gas-phase dissociation MoCpH2⁺ (rearranged) → MoCpH⁺ + H
functional: ωB97M-V//ωB97X-D3(BJ)
remark: not checked against measurements
dissociation energy at 0 K: 2.50 eV

gas-phase reaction HfH(OMe)3 → Hf(OMe)3 + H
functional: CCSD(T)//PBE0-D3(BJ)
remark: not checked against measurements
bond dissociation enthalpy at 298 K: 334.0 kJ/mol

amorphous Si3N4 with 4.3 NH2 and 4.3 NH per nm², carrying the product of Mo(CO)6 → Mo(CO)5* + CO, reaction Mo(CO)5* + H2 → Mo(CO)4(H2)* + CO, 1.16 nm² cell
functional: ωB97M-V//r2SCAN+rVV10
remark: not checked against measurements; its edge-sharing tetrahedra may be unusually reactive; one patch of a glass that a learned potential made; the ligand could probably leave far faster unaided; the slab has a lower form
activation barrier (from the adsorbed state): 1.23 eV
transition-state energy (relative to the separated reactants): 1.12 eV

ε-ZrH2 (No. 139)
functional: PBEsol + Boltzmann transport with electron-phonon scattering
remark: the same calculation in r2SCAN missed its lab check
phonon-limited resistivity at 295 K (along a): 13.0 μΩ cm
phonon-limited resistivity at 295 K (along c): 12.3 μΩ cm
phonon-limited resistivity at 295 K (from the conductivity's mean over directions): 12.8 μΩ cm
electron mean free path at 295 K, as ρλ over the phonon-limited resistivity: 15.0 nm

the aqueous cleavage of the Hf-O bond of Hf(OH)3-OHf(OH)3 (a cluster model of HfO2) by NH3, 3 further explicit waters, etchant at 1 mol/L, a path on which the metal first binds the new group
functional: PBE0-D3(BJ)/SMD//B3LYP-D4
remark: this method missed its lab check; includes the metal's uptake of water; the metal may hold too few waters; forms with a further bridge, which can be much lower, were left out
Gibbs energy of the reactant complex relative to the separated reactants (25 °C): -56.5 kJ/mol
Gibbs energy of the first transition state relative to the separated reactants (Hf-N forms, 25 °C): -35.5 kJ/mol
Gibbs energy of the intermediate relative to the separated reactants (with the bond whole and a new group other than water on the metal, 25 °C): -86.5 kJ/mol
Gibbs energy of the second transition state relative to the separated reactants (Hf-O breaks, 25 °C): -26.4 kJ/mol
Gibbs energy of the product complex relative to the separated reactants (25 °C): -39.4 kJ/mol

elementary step cyclo[CH(O)CH2CHCHCHCHCH2CH]* + O* -> cyclo[C(O)CH2CHCHCHCHCH2CH]* + OH* on the Cu(111) surface
functional: optB88-vdW//rev-vdW-DF2
remark: the same calculation in rev-vdW-DF2 missed its lab check
activation barrier from the separately adsorbed reactants: 1.17 eV

the reaction CH3C* → CH2C* + H* on Mo(111)
functional: rev-vdW-DF2
C-H distance in the transition state (breaking bond): 1.54 Å
magnitude of the transition state's imaginary frequency (rigid slab): 985 cm-1
net Bader charge on the adsorbate in the transition state: -1.20 e
zero-point correction to the forward barrier: -0.13 eV

0.25 ML O(fcc)/Ir(111)-(2×2), O atom (bonded to H and C; donating an H bond to O) of intact adsorbed acetic acid, coverage 0.98 per nm²
functional: r2SCAN+rVV10
remark: at best metastable, as a reacted form is lower
bond length O-H: 1.00 Å
bond length O-C: 1.30 Å
hydrogen-bond length from H to its acceptor (donated to O): 1.58 Å
height above the adsorbate-free surface's top heavy atom: 2.1 Å

hydrogen-terminated silicon (100)-(2×1) with one hydrogen atom at each end of every dimer, band of the bend of CH bonded to two C and Hf (the 5th highest in wavenumber of 6 such; 2 modes per cell) at the reacting site after the step Si-H* + HfCp(NMe2)3 → Si-Hf(C5H5)(NMe2)2* + HNMe2, 1.2 nm² cell
functional: r2SCAN+rVV10
remark: the product may have lower forms
harmonic wavenumber (intensity-weighted mean): 906 cm-1

ion-pair production in the gas phase (e + SiH3Br → SiH3⁺ + Br⁻ + e)
functional: B2GP-PLYP-D3(BJ)//ωB97X-D3(BJ)
remark: not checked against measurements
thermochemical threshold energy at 0 K: 8.65 eV

fluorite-type NiSi2, Co-for-Ni substitution
functional: RPBE
remark: not checked against measurements
isotropic principal value of the elastic dipole (positive if it expands the crystal): -3.0 eV

gas-phase reaction MoOCl → MoO + Cl
functional: a collision-limit estimate on ωB97M-V//PBE0-D3(BJ) with Lindemann falloff
remark: not checked against measurements
log10 of an upper bound on the rate constant in s⁻¹ (300 °C, in 100 Pa of N2): -32.3

gas-phase ligand exchange Ru(Me-amd)2(CO)2 + BH3 → RuH(Me-amd)(CO)2 + BH2N(C(CH3)(NCH3))(CH3), Me-amd: N,N'-dimethylacetamidinate
functional: ωB97X-D3(BJ)
transition-state entropy at 298 K and 1 bar (relative to the separated reactants, singlet path, step 1 of 2): -189.1 J/(mol K)
zero-point contribution to the transition-state enthalpy (relative to the separated reactants, singlet path, step 1 of 2): 19.3 kJ/mol

isolated neutral As–Tc atom pair, lowest electronic state found, classical scattering by the repulsive part of the potential, by centre-of-mass energy
functional: scalar-relativistic LDA
remark: not checked against measurements
momentum-transfer cross section (at 100 eV): 4.36 Å²
momentum-transfer cross section (at 300 eV): 2.78 Å²
momentum-transfer cross section (at 1000 eV): 1.50 Å²
momentum-transfer cross section (at 3000 eV): 0.807 Å²

gas-phase reaction Ta(NMe2)5 + H2O → Ta(NMe2)4(OH) + HNMe2
functional: r2SCAN-D4//PBE0-D3(BJ)
remark: not checked against measurements
reaction enthalpy at 298 K: -52.0 kJ/mol

isolated neutral Zn–Zr atom pair, lowest electronic state found, spin-unrestricted
functional: scalar-relativistic CCSD(T)
remark: unlike r2SCAN's
net number of unpaired spins (1.4 Å apart): 0.00
net number of unpaired spins (1.5 Å apart): 0.00
net number of unpaired spins (1.6 Å apart): 0.00

the reaction TiCl4* + H* → TiCl3* + HCl* on N/Ti-terminated TiN(100)
functional: rev-vdW-DF2
remark: the saddle is only one stage's, and another may be higher; freeing the products takes more than this barrier; DFT didn't follow the whole path; a reactant or product has no intact minimum
Ti-Cl distance in the transition state (breaking bond): 3.81 Å
Cl-H distance in the transition state (forming bond): 1.33 Å
magnitude of the transition state's imaginary frequency (rigid slab): 43 cm-1
net Bader charge on the adsorbate in the transition state: -0.48 e
zero-point correction to the forward barrier: 0.02 eV

bare Ru(0001), reaction AlCl3 → AlCl2* + Cl* at a full inhibitor layer of aniline (bound by aniline → C6H6N* + ½ H2; 1.9 per nm²), less one molecule per cell,, 1.57 nm² cell
functional: rev-vdW-DF2//r2SCAN+rVV10
remark: not checked against measurements
transition-state energy (relative to the separated reactants): -2.43 eV
activation barrier (from the adsorbed state): 0.03 eV
shift of the transition-state energy by the inhibitor (inhibited less uninhibited surface, each at its best site): -0.17 eV
reaction energy (from the separated reactants to the adsorbed products): -2.85 eV

In1 P1 (No. 216), in tension along [110], other stresses relaxed
functional: DFT-r2SCAN
distance between the In-P neighbours that the load stretches most (at 25% tensile strain): 2.795 Å
distance between the In-P neighbours that the load stretches most (at 26.2% tensile strain): 2.801 Å
distance between the In-P neighbours that the load stretches most (at 27.5% tensile strain): 2.805 Å

the reactant complex of the gas-phase reaction Mo(CO)5 + C6H5OH → MoH(OC6H5)(CO)5, singlet; second reactant: a molecular model of a phenolic hydroxyl; surface modeled: an oxidised carbon mask, or a resist
functional: r2SCAN-D4//ωB97X-D3(BJ)
remark: not checked against measurements
enthalpy at 298 K relative to the separated reactants: -83.9 kJ/mol

CH3CHCH2 adsorbate on Ni-terminated δ-Ni2Si(100) (lattice axes b < a < c)
functional: r2SCAN+rVV10//rev-vdW-DF2
remark: the same calculation in rev-vdW-DF2 missed its lab check
adsorption energy (negative if bound): -1.55 eV
formation energy (against CH4(g) and H2(g)): 1.62 eV

Au5 K3 Pb1 (No. 74), r2SCAN structure, axes a < c < b
functional: LAK
mean Fermi velocity: 6.50 ×10⁵ m/s

gas-phase reaction SiH3OCH(CH3)2 → SiH2OCH(CH3)2 + H
functional: optB88-vdW//PBE0-D3(BJ)
remark: not checked against measurements
reaction enthalpy at 298 K: 372.1 kJ/mol

4H-SiC (No. 186), C-on-Si antisite, 4H polytype, charge 0, on the Si site with 4 C at 1.88 to 1.89 Å
functional: DFT-r2SCAN
Bader charge of C (one atom 0.0 Å from the defect's centre): 0.09 e
Bader charge of C (mean over 4 atoms 1.7 Å from the defect's centre): -2.00 e
Bader charge of Si (mean over 11 atoms 3.0 Å from the defect's centre): 2.71 e
Bader charge of C (one atom 3.2 Å from the defect's centre): -2.74 e
Bader charge of C (mean over 2 atoms 4.7 Å from the defect's centre): -2.71 e
Bader charge of Si (one atom 5.1 Å from the defect's centre): 2.75 e

the gas-phase dissociative electron attachment e⁻ + HfOF → HfF⁻ + O
functional: r2SCAN-D4//ωB97X-D3(BJ)
remark: not checked against measurements
thermochemical threshold energy at 0 K: 7.36 eV

HCO adsorbed on Rh(211)
functional: rev-vdW-DF2
remark: this method missed its lab check
formation energy (against CH4(g), H2O(g) and H2(g)): 1.01 eV

complex of W(CH3)F5 with Al(CH3)2F formed when WF6 and Al(CH3)3 exchange ligands in the gas phase, singlet
functional: PW6B95-D3(BJ)//ωB97X-D3(BJ)
remark: not checked against measurements
enthalpy at 298 K relative to the separated reactants: -146.9 kJ/mol

the gas-phase dissociative ionization e⁻ + Ta(vinyl)Cl4 → Ta(vinyl)Cl3 + Cl⁺ + 2 e⁻
functional: r2SCAN-D4//ωB97X-D3(BJ)
remark: not checked against measurements
thermochemical threshold energy at 0 K: 16.85 eV

gas-phase dissociation TiCl2(NEtMe)⁻ → TiCl(NEtMe) + Cl⁻
functional: ωB97M-V//ωB97X-D3(BJ)
remark: not checked against measurements
dissociation energy at 0 K: 2.54 eV

amorphous silicon oxycarbide with 9% C and no H (modelled as Si42C10O64), reaction Si-O + HF → Si-F + H-O of one molecule with one Si-O bond, at one 1.63 Å bond picked as typical, with the attacked Si bonded to 4 O, and the leaving O to 2 Si at an angle of 134° to the bond, at the transition state
functional: r2SCAN+rVV10
remark: the glass is a bond-switching model; the attacked bond doesn't fully break
Bader charge of the attacked Si: 3.26 e
Bader charge of the leaving O: -1.59 e
Bader charge of the molecule's F: -0.82 e
Bader charge of the transferred H: 0.72 e

alpha-AlF3, Cr interstitial, with the pure elements as reservoirs
functional: DFT-HSE06
remark: a lower state may be missing; the guest may have taken a host atom's site; a hybrid suits this metal reservoir poorly; not checked against measurements
formation energy with Fermi level at valence band top (charge +3): -12.12 eV
formation energy with Fermi level at valence band top (charge -1): 15.55 eV
formation energy with Fermi level at valence band top (charge -2): 26.03 eV

amorphous InGaO_x (In/Ga = 2/1), In atom (bonded to 5 O at 1.99 to 2.23 Å), defect-free, quenched sample 1
functional: DFT-r2SCAN
remark: such values missed their lab check, which had only other elements; a learned potential made the glass; the sign means little, as η is near 1
quadrupole coupling C_Q of ¹¹⁵In: 210 MHz
field-gradient asymmetry η: 0.98